First-principles data

When the initial uptake of tetraisopropoxohafnium after the inhibitor acetylacetone (enol) (100 Pa; a layer with a one-molecule gap in each cell wherever it stays) on bare W(110) versus amorphous SiO2 with 4.1 OH per nm² (precursor at 10 Pa) is calculated with transition-state theory on optB88-vdW//r2SCAN+rVV10 (no better than guessing on published processes) (remark: r2SCAN+rVV10 missed its lab check on sticking probabilities; first steps on ideal surfaces, not a film's selectivity; one patch of a glass that a learned potential made; the limits are for a further step that takes 1 s or no time; the slab has a lower form; this approach missed its lab check on selectivity; uptake on W(110) is rough), the lower estimate of log10 of the relative uptake rate, W(110) vs. SiO₂, at T = 150 °C is -5.0, the lower estimate of log10 of the relative uptake rate, W(110) vs. SiO₂, at T = 250 °C is -8.4, the lower estimate of log10 of the relative uptake rate, W(110) vs. SiO₂, at T = 350 °C is -10.7, the upper bound of log_10(r_W(110)/r_SiO₂), r = uptake rate, at 150 °C is 0.0, the upper bound of log_10(r_W(110)/r_SiO₂), r = uptake rate, at 250 °C is 0.0 and the upper bound of log_10(r_W(110)/r_SiO₂), r = uptake rate, at 350 °C is -0.1.